According to DFT (PBEsol), Be$_{3}$STe$_{3}$Zn (Imm2, no. 44) (Cm-ordered, unlike-pair fraction 42%) has an E$_{form}$ of -0.44 eV atom⁻¹.